Sn substituting for Ti in alpha-TiCl3 in R-3 (12.5% Sn) was studied in rev-vdW-DF2, where its density of electronic states g(E) within roughly 0.4 eV on either side of the Fermi level equals 0.542 states/eV per atom, its spin polarization ratio near the Fermi energy equals 86.91 %, its total spin magnetic moment of the cell equals 6 μ_B and its maximum atom-resolved spin moment equals 0.815 μ_B.